{"formula": "amorphous SiO₂ surface with an OH density of 4.1 nm⁻²", "case": "reaction O-H* + SiH3(NSi2H6) → O-SiH3* + disilazane (first ligand exchange), cell cross-section 1.45 nm² parallel to the surface", "xc": "transition-state theory on rev-vdW-DF2//r²SCAN+rVV10", "remark": "r2SCAN+rVV10 missed its lab check on barriers; one patch of a glass that a learned potential made", "base-10 logarithm of the rate constant (s⁻¹) at 300 °C, with the adsorbed state as the initial state": 7.4, "base-10 logarithm of the rate constant (s⁻¹) at 400 °C, with the adsorbed state as the initial state": 7.9}
{"formula": "H-covered Si(001)-2×1, strained by −3.0% in its plane", "case": "reaction C (second layer) + Si (top layer) → C (top layer) + Si (second layer) (direct exchange between the top two layers; the two bonded atoms swap places directly, with no adatom or vacancy to help), 2.22 nm² cell", "xc": "transition-state theory on HSE06-D3(BJ)//r²SCAN+rVV10", "remark": "not checked against measurements", "log10 of the rate coefficient for crossing the barrier, in s⁻¹, at 400 °C": -10.7, "log10 of the rate coefficient for crossing the barrier, in s⁻¹, at 600 °C": -5.0, "log10 of the rate coefficient for crossing the barrier, in s⁻¹, at 800 °C": -1.5, "log10 of the rate coefficient for crossing the barrier, in s⁻¹, at 1000 °C": 0.9}
{"formula": "amorphous InGaZnO₄ surface with an OH density of 6.9 nm⁻²", "case": "reaction O-H* + O-MoF5* → (O)2MoF4* + HF (later ligand exchange; following O-H* + MoF6 → O-MoF5* + HF; the grafted Mo is bonded to one O and one OH of the surface), cell cross-section 1.16 nm² parallel to the surface", "xc": "transition-state theory on RPBE//r²SCAN+rVV10", "remark": "r2SCAN+rVV10 missed its lab check on barriers; one patch of a glass that a learned potential made", "log10 of the rate coefficient for crossing the barrier, in s⁻¹, at 100 °C": 3.9, "log10 of the rate coefficient for crossing the barrier, in s⁻¹, at 200 °C": 5.8, "log10 of the rate coefficient for crossing the barrier, in s⁻¹, at 300 °C": 7.1, "log10 of the rate coefficient for crossing the barrier, in s⁻¹, at 400 °C": 8.0}
{"formula": "clean (001) surface of silicon with 2×1 periodicity", "case": "reaction SiH3Cl(g) → SiH2Cl* + H* (dissociative adsorption) at the two atoms of one dimer (bare Ge and bare Ge), cell cross-section 2.36 nm² parallel to the surface", "xc": "transition-state theory on HSE06-D3(BJ)//r²SCAN+rVV10", "remark": "r2SCAN+rVV10 missed its lab check on barriers", "base-10 logarithm of the rate constant (s⁻¹) at 800 °C, with the adsorbed state as the initial state": 9.2, "base-10 logarithm of the rate constant (s⁻¹) at 1000 °C, with the adsorbed state as the initial state": 9.6}
{"formula": "Cl-terminated Si(100)-(2×1), one Cl per dimer atom", "case": "etch step (*Si)SiCl3 → *SiCl + SiCl2(g) (SiCl2 leaving; once the site has reacted with 2 HCl), simulation cell with a 1.18 nm² cross-section parallel to the surface", "xc": "transition-state theory on r²SCAN+rVV10", "remark": "this method missed its lab check on barriers; includes the strain of a crowded layer", "log10 of the rate coefficient for barrier crossing in s⁻¹ at 25 °C": -15.6, "log10 of the rate coefficient for barrier crossing in s⁻¹ at 250 °C": -3.3, "log10 of the rate coefficient for barrier crossing in s⁻¹ at 600 °C": 3.3}
{"formula": "amorphous Al₂O₃ (7.2 F nm⁻²)", "case": "ligand transfer F* + AlCl(CH3)2 → CH3* + AlFCl(CH3), which hands CH3 to a top Al atom (originally bonded to 2 O and 2 F), simulation cell with a 1.11 nm² cross-section parallel to the surface", "xc": "transition-state theory on rev-vdW-DF2//r²SCAN+rVV10", "remark": "r2SCAN+rVV10 missed its lab check on barriers; a higher saddle may lie on the way; one patch of a glass that a learned potential made; the products lie above the transition state; the surface is metastable, as it has a lower form", "base-10 logarithm of the forward rate constant in s⁻¹ at 150 °C, with the adsorbed state as the initial state": 1.5, "base-10 logarithm of the forward rate constant in s⁻¹ at 250 °C, with the adsorbed state as the initial state": 3.6, "base-10 logarithm of the forward rate constant in s⁻¹ at 350 °C, with the adsorbed state as the initial state": 5.0}
{"formula": "clean Ir(111)", "case": "etch step O2(g) → O (on 1 Ir) + O (on 3 Ir) (O2 breaking its O-O bond), simulation cell with a 1.02 nm² cross-section parallel to the surface", "xc": "transition-state theory on RPBE//r²SCAN+rVV10", "remark": "not checked against measurements", "base-10 logarithm of the forward rate constant in s⁻¹ at 25 °C, with the adsorbed state as the initial state": 10.1, "base-10 logarithm of the forward rate constant in s⁻¹ at 250 °C, with the adsorbed state as the initial state": 11.4}
{"formula": "otherwise clean Si(001)-2×1 with one Sb atom substituted at the nearest equivalent top-layer site that is not bonded to the site", "case": "reaction H* + H* → H2(g) (recombinative desorption) at the two atoms of one dimer (Si-H and Si-H), cell cross-section 2.36 nm² parallel to the surface", "xc": "transition-state theory on RPBE//r²SCAN+rVV10", "remark": "r2SCAN+rVV10 missed its lab check on barriers", "log10 of the rate coefficient for crossing the barrier, in s⁻¹, at 400 °C": -4.3, "log10 of the rate coefficient for crossing the barrier, in s⁻¹, at 600 °C": -0.2, "log10 of the rate coefficient for crossing the barrier, in s⁻¹, at 800 °C": 2.4, "log10 of the rate coefficient for crossing the barrier, in s⁻¹, at 1000 °C": 4.1}
{"formula": "β-Si₃N₄ (0001) surface with NH₂ and NH densities of 6.0 and 6.0 nm⁻², respectively", "case": "reaction N-H* + N-Hf(NMe2)3* → (N)2Hf(NMe2)2* + HNMe2 (later ligand exchange; following N-H* + Hf(NMe2)4 → N-Hf(NMe2)3* + HNMe2; the grafted Hf is bonded to one NH and one NH2 of the surface), cell cross-section 1.50 nm² parallel to the surface", "xc": "transition-state theory on rev-vdW-DF2//r²SCAN+rVV10", "remark": "r2SCAN+rVV10 missed its lab check on barriers; the products lie above the transition state", "log10 of the rate coefficient for crossing the barrier, in s⁻¹, at 100 °C": 5.2, "log10 of the rate coefficient for crossing the barrier, in s⁻¹, at 200 °C": 6.8, "log10 of the rate coefficient for crossing the barrier, in s⁻¹, at 300 °C": 7.8, "log10 of the rate coefficient for crossing the barrier, in s⁻¹, at 400 °C": 8.5}
{"formula": "Mo(110) with 0.9 F per nm² on its terrace", "case": "etch step *MoOF + *F → MoOF2(g) (the Mo is an adatom, and takes F from the terrace), 1.12 nm² cell", "xc": "transition-state theory on r²SCAN+rVV10", "remark": "not checked against measurements; the products lie above the transition state", "log10 of the rate coefficient for barrier crossing in s⁻¹ at 25 °C": -1.9, "log10 of the rate coefficient for barrier crossing in s⁻¹ at 250 °C": 4.5, "log10 of the rate coefficient for barrier crossing in s⁻¹ at 600 °C": 8.0}
{"formula": "strained Si₀.₇₅Ge₀.₂₅(001)-(2×1):H, lattice-matched in plane to Si (strain −1.0%)", "case": "reaction H* + H* → H2(g) (recombinative desorption) at neighbouring atoms of two dimers in one row (Si-H and Si-H), cell cross-section 2.36 nm² parallel to the surface", "xc": "transition-state theory on rev-vdW-DF2//r²SCAN+rVV10", "remark": "r2SCAN+rVV10 missed its lab check on barriers; one random arrangement of the alloy", "log10 of the rate coefficient for crossing the barrier, in s⁻¹, at 400 °C": -1.2, "log10 of the rate coefficient for crossing the barrier, in s⁻¹, at 600 °C": 2.4, "log10 of the rate coefficient for crossing the barrier, in s⁻¹, at 800 °C": 4.6, "log10 of the rate coefficient for crossing the barrier, in s⁻¹, at 1000 °C": 6.2}
{"formula": "(001)-(2×1) surface of Ge, clean away from the reaction site", "case": "reaction SiH2Cl* → SiH2* + Cl* (decomposition of an adsorbed fragment; the group's Cl moves to a surface Ge atom that is three or more bonds from its site, and its Si atom bonds to a surface Ge atom that is two bonds from its site) at the two atoms of one dimer (Ge-SiH2Cl and Ge-Cl), cell cross-section 2.56 nm² parallel to the surface", "xc": "transition-state theory on rev-vdW-DF2//r²SCAN+rVV10", "remark": "r2SCAN+rVV10 missed its lab check on barriers; a higher saddle may lie on the way; a state with two lone dangling bonds may have a lower, spin-polarized form; other bonds change too", "log10 of the rate coefficient for crossing the barrier, in s⁻¹, at 300 °C": 2.4, "log10 of the rate coefficient for crossing the barrier, in s⁻¹, at 400 °C": 3.9, "log10 of the rate coefficient for crossing the barrier, in s⁻¹, at 500 °C": 5.0}
{"formula": "zinc-blende ZnS(110), with one H2S for each top Zn, a third of them split into SH and H", "case": "reaction S-H* + MoO2Cl2 → S-MoO2Cl* + HCl (first ligand exchange), cell cross-section 1.22 nm² parallel to the surface", "xc": "transition-state theory on HSE06-D3(BJ)//r²SCAN+rVV10", "remark": "r2SCAN+rVV10 missed its lab check on barriers; the reference surface relaxed to a lower form", "base-10 logarithm of the rate constant (s⁻¹) at 400 °C, with the adsorbed state as the initial state": 7.4}
{"formula": "AlN(101̄0) with full NH₂ coverage of the surface Al sites and full H coverage of the surface N sites (one per site)", "case": "reaction N-H* + AlMe3 → N-AlMe2* + CH4 (first ligand exchange), cell cross-section 0.93 nm² parallel to the surface", "xc": "transition-state theory on r²SCAN+rVV10", "remark": "this method missed its lab check on barriers; a higher saddle may lie on the way; other bonds change too", "base-10 logarithm of the rate constant (s⁻¹) at 100 °C, with the adsorbed state as the initial state": -1.1, "base-10 logarithm of the rate constant (s⁻¹) at 200 °C, with the adsorbed state as the initial state": 1.7, "base-10 logarithm of the rate constant (s⁻¹) at 300 °C, with the adsorbed state as the initial state": 3.6, "base-10 logarithm of the rate constant (s⁻¹) at 400 °C, with the adsorbed state as the initial state": 4.9}
{"formula": "hydroxylated HfO₂ (monoclinic) (1̄11), 2.3 terminal + 2.3 bridging OH/nm^2", "case": "reaction O-H* + Hf(NEtMe)4 → O-Hf(NEtMe)3* + HNEtMe (first ligand exchange), cell cross-section 1.31 nm² parallel to the surface", "xc": "transition-state theory on rev-vdW-DF2//r²SCAN+rVV10", "remark": "r2SCAN+rVV10 missed its lab check on barriers; a lower path may exist", "base-10 logarithm of the rate constant (s⁻¹) at 100 °C, with the adsorbed state as the initial state": 11.6, "base-10 logarithm of the rate constant (s⁻¹) at 200 °C, with the adsorbed state as the initial state": 11.8, "base-10 logarithm of the rate constant (s⁻¹) at 300 °C, with the adsorbed state as the initial state": 12.0, "base-10 logarithm of the rate constant (s⁻¹) at 400 °C, with the adsorbed state as the initial state": 12.1}
{"formula": "(100)-oriented β-ZrF₄ surface", "case": "ligand transfer F* + Si(CH3)4 → CH3* + SiF(CH3)3, which hands CH3 to a top Zr atom (originally bonded to 6 F), simulation cell with a 1.54 nm² cross-section parallel to the surface", "xc": "transition-state theory on ωB97M-V//r²SCAN+rVV10", "remark": "r2SCAN+rVV10 missed its lab check on barriers; a lower path may exist", "base-10 logarithm of the forward rate constant in s⁻¹ at 150 °C, with the adsorbed state as the initial state": -6.0, "base-10 logarithm of the forward rate constant in s⁻¹ at 250 °C, with the adsorbed state as the initial state": -2.7, "base-10 logarithm of the forward rate constant in s⁻¹ at 350 °C, with the adsorbed state as the initial state": -0.4}
{"formula": "N-adatom 2×2 surface of In₀.₂₅Ga₀.₇₅N(0001), covered with H", "case": "reaction Mg(C5H5)2(g) + H* → MgC5H5* + C5H6(g) (exchange with a surface group; the molecule's C atom bonds to the surface group's H atom, and the rest of the molecule stays on the surface) at a surface N adatom, cell cross-section 1.11 nm² parallel to the surface", "xc": "transition-state theory on HSE06-D3(BJ)//r²SCAN+rVV10", "remark": "not checked against measurements; one random arrangement of the alloy; the products lie above the transition state", "base-10 logarithm of the rate constant (s⁻¹) at 700 °C, with the adsorbed state as the initial state": 3.1, "base-10 logarithm of the rate constant (s⁻¹) at 900 °C, with the adsorbed state as the initial state": 4.8, "base-10 logarithm of the rate constant (s⁻¹) at 1100 °C, with the adsorbed state as the initial state": 6.0}